Computed values

- gas-phase dissociation Mg(NH2)(OiPr)⁺ → Mg(NH2)⁺ + OiPr: ωB97M-V//ωB97X-D3(BJ) (remark: not checked against measurements) dissociation energy at 0 K 2.55 eV
- CuCl2 (001), ligand transfer Cl* + HCOOH → HCOO* + HCl, which hands HCOO to a top Cu atom (originally bonded to 4 Cl), 1.67 nm² slab cell: RPBE//r2SCAN+rVV10 (remark: r2SCAN+rVV10 missed its lab check on barriers; a lower magnetic state may exist; its electronic state is in doubt; the saddle may be that of another motion) activation barrier (from the adsorbed state) 1.65 eV, transition-state energy (relative to the separated reactants) 1.74 eV, reverse barrier (from the adsorbed products) 0.64 eV, overall barrier (largest rise from any state to a later one, desorption included) 1.74 eV
- loss of one H atom from adsorbed NH3 to the Ru(0001) surface, leaving NH2* and H*: r2SCAN+rVV10//rev-vdW-DF2 (remark: the same calculation in rev-vdW-DF2 missed its lab check) activation barrier from the adsorbed reactant 1.24 eV, energy of the transition state relative to the gas-phase reactant -0.06 eV
- gaseous WH3⁺, quintet, rearranged, cation of: tungsten trihydride: r2SCAN-D4//ωB97X-D3(BJ) (remark: the singlet is spin-contaminated, so the true gap may differ much; a ground state's spin is unsure) electronic energy of the singlet relative to the quintet 0.50 eV